At the PBE level, orthorhombic Mn-Pt-Ni compound MnPtNi2 (Pmm2) (-2.4% (010) biaxial strain) shows a maximum first-shell Pt–neighbour separation r_max of 2.733 Å and a relative change in the (010) interplanar spacing of 2.508 %.